{"compound": "tetragonal Ag2HgS4Sn", "space_group": "I-42m", "method": "r2SCAN+rVV10", "blueshift of the highest-frequency Raman-active mode under 1% linear compression [1/cm]": 13.3}
{"compound": "rhombohedral SbSiTe3", "space_group": "R-3", "method": "r2SCAN+rVV10", "blueshift of the highest-frequency Raman-active mode under 1% linear compression [1/cm]": 2.19}
{"compound": "W2Si", "space_group": "Fddd", "method": "r2SCAN", "blueshift of the highest-frequency Raman-active mode under 1% linear compression [1/cm]": 25.5}
{"compound": "WGeAs", "space_group": "C2/m", "method": "PBEsol", "blueshift of the highest-frequency Raman-active mode under 1% linear compression [1/cm]": 16.4}
{"compound": "Cu2ZnSiTe4", "space_group": "I-4", "method": "r2SCAN+rVV10", "blueshift of the highest-frequency Raman-active mode under 1% linear compression [1/cm]": 11.5}
{"compound": "orthorhombic AuSi", "space_group": "Cmcm", "method": "r2SCAN", "blueshift of the highest-frequency Raman-active mode under 1% linear compression [1/cm]": 15.2}
{"compound": "orthorhombic LaNiSi2", "space_group": "Cmcm", "method": "r2SCAN", "blueshift of the highest-frequency Raman-active mode under 1% linear compression [1/cm]": 21.7}
{"compound": "orthorhombic Sc2Si3", "space_group": "Fdd2", "method": "r2SCAN", "blueshift of the highest-frequency Raman-active mode under 1% linear compression [1/cm]": 19.1}